First-principles data

According to r²SCAN+rVV10, a-(Al₂O₃)₀.₂₉₉(ZrO₂)₀.₃₉(SiO₂)₀.₁₉₅(HfO₂)₀.₁₁₇ (remark: a learned potential made the glass; this method failed its lab check; its conductivities tend to be low) has a Allen-Feldman thermal conductivity (100 K) of 0.437 W/(m K), a Allen-Feldman thermal conductivity (150 K) of 0.644 W/(m K), a Allen-Feldman thermal conductivity (200 K) of 0.799 W/(m K), a Allen-Feldman thermal conductivity (250 K) of 0.912 W/(m K), a Allen-Feldman thermal conductivity (400 K) of 1.10 W/(m K) and a Allen-Feldman thermal conductivity (500 K) of 1.16 W/(m K).

According to r²SCAN+rVV10, a-Si₆₆C₃₄ (at.%, 2.531 g/cm3) (remark: a learned potential made the glass; this method failed its lab check; its conductivities tend to be low) has a Allen-Feldman thermal conductivity (100 K) of 0.422 W/(m K), a Allen-Feldman thermal conductivity (150 K) of 0.620 W/(m K), a Allen-Feldman thermal conductivity (200 K) of 0.747 W/(m K), a Allen-Feldman thermal conductivity (250 K) of 0.828 W/(m K), a Allen-Feldman thermal conductivity (400 K) of 0.944 W/(m K) and a Allen-Feldman thermal conductivity (500 K) of 0.977 W/(m K).

At the r²SCAN+rVV10 level, a-(In₂O₃)₀.₃₁(Ga₂O₃)₀.₂₇₈(ZnO)₀.₄₁₃ (remark: a learned potential made the glass; this method failed its lab check; its conductivities tend to be low) shows a Allen-Feldman thermal conductivity (600 K) of 0.883 W/(m K).

At the r²SCAN+rVV10 level, a-Ge₃₂Se₄₃S₂₅ (remark: a learned potential made the glass; this method failed its lab check; its conductivities tend to be low) shows a Allen-Feldman thermal conductivity (600 K) of 0.157 W/(m K).

According to r²SCAN+rVV10, a-(HfO₂)₀.₆₁₅(SrO)₀.₃₅₉(Sc₂O₃)₀.₀₂₆ (remark: a learned potential made the glass; this method failed its lab check; its conductivities tend to be low) has a Allen-Feldman thermal conductivity (600 K) of 0.794 W/(m K).

According to r²SCAN+rVV10, a-(In₂O₃)₀.₃₁₅(Ga₂O₃)₀.₂₆(ZnO)₀.₄₂₅ (remark: a learned potential made the glass; this method failed its lab check; its conductivities tend to be low) has a Allen-Feldman thermal conductivity (100 K) of 0.443 W/(m K), a Allen-Feldman thermal conductivity (150 K) of 0.574 W/(m K), a Allen-Feldman thermal conductivity (200 K) of 0.663 W/(m K), a Allen-Feldman thermal conductivity (250 K) of 0.723 W/(m K), a Allen-Feldman thermal conductivity (400 K) of 0.815 W/(m K) and a Allen-Feldman thermal conductivity (500 K) of 0.843 W/(m K).

According to r²SCAN+rVV10, a-Sb₄₅Se₅₅ (remark: a learned potential made the glass; this method failed its lab check; its conductivities tend to be low) has a Allen-Feldman thermal conductivity (100 K) of 0.155 W/(m K), a Allen-Feldman thermal conductivity (150 K) of 0.166 W/(m K), a Allen-Feldman thermal conductivity (200 K) of 0.170 W/(m K), a Allen-Feldman thermal conductivity (250 K) of 0.172 W/(m K), a Allen-Feldman thermal conductivity (400 K) of 0.175 W/(m K) and a Allen-Feldman thermal conductivity (500 K) of 0.175 W/(m K).

According to r²SCAN+rVV10, a-Si₀.₈₃Al₀.₁₇O₁.₇₇₅N₀.₀₉₃ (remark: a learned potential made the glass; this method failed its lab check; its conductivities tend to be low) has a Allen-Feldman thermal conductivity (100 K) of 0.451 W/(m K), a Allen-Feldman thermal conductivity (150 K) of 0.647 W/(m K), a Allen-Feldman thermal conductivity (200 K) of 0.786 W/(m K), a Allen-Feldman thermal conductivity (250 K) of 0.887 W/(m K), a Allen-Feldman thermal conductivity (400 K) of 1.07 W/(m K) and a Allen-Feldman thermal conductivity (500 K) of 1.13 W/(m K).

At the r²SCAN+rVV10 level, a-(ZnO)₀.₄₆₂(In₂O₃)₀.₁₈₃(ZrO₂)₀.₃₅₅ (remark: a learned potential made the glass; this method failed its lab check; its conductivities tend to be low) shows a Allen-Feldman thermal conductivity (100 K) of 0.473 W/(m K), a Allen-Feldman thermal conductivity (150 K) of 0.633 W/(m K), a Allen-Feldman thermal conductivity (200 K) of 0.742 W/(m K), a Allen-Feldman thermal conductivity (250 K) of 0.817 W/(m K), a Allen-Feldman thermal conductivity (400 K) of 0.931 W/(m K) and a Allen-Feldman thermal conductivity (500 K) of 0.964 W/(m K).

At the r²SCAN+rVV10 level, amorphous Ge42Sb27Te31 (remark: a learned potential made the glass; this method failed its lab check; its conductivities tend to be low) shows a Allen-Feldman thermal conductivity (600 K) of 0.170 W/(m K).

According to r²SCAN+rVV10, amorphous Sn64Mg29Ga7 oxide (remark: a learned potential made the glass; this method failed its lab check; its conductivities tend to be low) has a Allen-Feldman thermal conductivity (600 K) of 0.985 W/(m K).

At the r²SCAN+rVV10 level, amorphous Si42C41H17 at 1.916 g/cm³ (remark: a learned potential made the glass; this method failed its lab check; its conductivities tend to be low) shows a Allen-Feldman thermal conductivity (100 K) of 0.335 W/(m K), a Allen-Feldman thermal conductivity (150 K) of 0.501 W/(m K), a Allen-Feldman thermal conductivity (200 K) of 0.620 W/(m K), a Allen-Feldman thermal conductivity (250 K) of 0.703 W/(m K), a Allen-Feldman thermal conductivity (400 K) of 0.839 W/(m K) and a Allen-Feldman thermal conductivity (500 K) of 0.882 W/(m K).

According to r²SCAN+rVV10, amorphous Zn62W20Ge18 oxide (remark: a learned potential made the glass; this method failed its lab check; its conductivities tend to be low) has a Allen-Feldman thermal conductivity (600 K) of 0.724 W/(m K).

According to r²SCAN+rVV10, amorphous In39Ga30Zn19Sn12 oxide (remark: a learned potential made the glass; this method failed its lab check; its conductivities tend to be low) has a Allen-Feldman thermal conductivity (600 K) of 0.898 W/(m K).

At the r²SCAN+rVV10 level, a-Zr₀.₉La₀.₁O₀.₉₉₅N₀.₆₃₆ (remark: a learned potential made the glass; this method failed its lab check; its conductivities tend to be low) shows a Allen-Feldman thermal conductivity (600 K) of 1.08 W/(m K).

According to r²SCAN+rVV10, a-Si₅C₉₅ (at.%, 2.289 g/cm3) (remark: a learned potential made the glass; this method failed its lab check; its conductivities tend to be low) has a Allen-Feldman thermal conductivity (100 K) of 0.449 W/(m K), a Allen-Feldman thermal conductivity (150 K) of 0.790 W/(m K), a Allen-Feldman thermal conductivity (200 K) of 1.11 W/(m K), a Allen-Feldman thermal conductivity (250 K) of 1.40 W/(m K), a Allen-Feldman thermal conductivity (400 K) of 2.00 W/(m K) and a Allen-Feldman thermal conductivity (500 K) of 2.25 W/(m K).